NWZr (Imma), on the lattice of TiWN / HSE06 / theoretical band gap 0.00 eV
RbMgCuSe2 (Cmme) / r2SCAN / theoretical band gap 2.50 eV
Ag2S4SiZn (I-4) / r2SCAN / theoretical band gap 2.12 eV; vs experiment: Ag2S4SiZn (Pc): optical gap = 3.28 eV
Cu3Co (Pmmm) / PBEsol+DMFT / theoretical band gap 0.00 eV
AsFO (R-3m) / HSE06 (remark: doubtful: two programs disagree under PBEsol) / theoretical band gap 4.60 eV
As2BaMg2O8 (R-3), at 4.5 GPa / DD-r2SCANH / theoretical band gap 7.64 eV
magnesium carbodiimide (P6_3/mmc), +2.25% shear strain between [1-100] and [11-20] / HSE06 / theoretical band gap 4.88 eV
Si3Sn (R-3m), -3% biaxial strain in the (0001) plane / rVV10 / theoretical band gap 0.00 eV